Formula, Symmetry, Case, Method, Remark, Result, experiment
MoPd₁₆Si₁₅, "Cm, No. 8", -, DFT (r2SCAN), the magnetic order is undecided, net magnetic moment 0.0 μB/atom, -
CaMgO₂, "Pmmn, No. 59", -, DFT (r2SCAN), -, bulk modulus 136 GPa, -
La3Pd4As4, Immm, face: (0 0 1), DFT (r2SCAN), -, surface energy of the lowest termination of (001) 0.47 J/m²; work function of the lowest termination of (001) 4.09 eV, -
CaZrGeO₅, "P-1, No. 2", -, "r²SCAN (on a learned potential's structures, which DFT didn't relax again where its forces were small, with any size correction from that potential's own relaxations)", -, migration barrier for interstitial Cu along the easiest path 0.519 eV, -
FeNi₄Pt₄, "I4/mmm, No. 139", (301) slab, DFT (r2SCAN), -, work function 5.1 eV, -
MgScAlO₄, "R3m, No. 160", -, "r²SCAN+U, scaled to measurement", -, energy of Mn²⁺'s emission from r2SCAN+U 1.84 eV, -
2H-TaS₂, -, -, r²SCAN+rVV10, -, exfoliation energy 22.54 meV/Å², -
La₁₁Au₁₂GaBi₁₆, "P2, No. 3", -, HSEsol, -, net magnetic moment 0.0 μB/atom, -
Mg4VO5, I4/m, -, r²SCANh, -, computed least direct gap 3.15 eV; density 4.03 g/cm³; energy above competing phases 9 meV/atom, -
chalcopyrite CuGaSe2, I-42d, -, r²SCANh, -, computed least direct gap 1.27 eV; computed band gap with spin-orbit coupling 1.23 eV; density 5.56 g/cm³; energy above competing phases -69 meV/atom, "band gap = 1.66 eV (chalcopyrite), band gap = 1.68 eV (bulk), density = 5.56 g/cm³ (chalcopyrite)"
Fe₄Si, "I4/m, No. 87", -, DFT (r2SCAN), -, volume 12 Å³/atom, -
Rh₂CuSb, "Fm-3m, No. 225", -, r²SCAN+rVV10, -, largest atomic moment 0.10 μB; magnetisation 0.04 T; size of the spin polarisation at Fermi level 28 %, -